Calculations on a non-bridging O bonded to one Si near the a-SiO$_2$/1L MoS$_2$ interface (distance from interface 1 into the amorphous SiO$_2$: 0.5 Å) with HSE06+D3(BJ) (remark: one site in one model; includes a wider rearrangement of the stack; not converged with the cell's size; this method missed its lab check) yield a trap energy above the valence band of 1L MoS$_2$, +1/-1 transition of 1.02 eV, a transition level below conduction band of monolayer MoS2 (+1/-1) of 1.10 eV, an E(+1/-1) − E$_V$, with E$_V$ of amorphous SiO$_2$ of 3.72 eV and a (+1/-1) charge transition level below the CBM of amorphous SiO$_2$ of 3.75 eV. With r2SCAN+rVV10, we obtain for an S vacancy near the interface of h-BN on monolayer MoS2 (1.5 Å into the monolayer MoS2 from interface 2, at a site bonded to 3 Mo) (remark: one site in one model; includes a wider rearrangement of the stack; not converged with the cell's size; a broken-symmetry spin state; the same calculation in HSE06 missed its lab check) a trap energy above the valence band of 1L MoS$_2$, 0/-1 transition of 1.36 eV.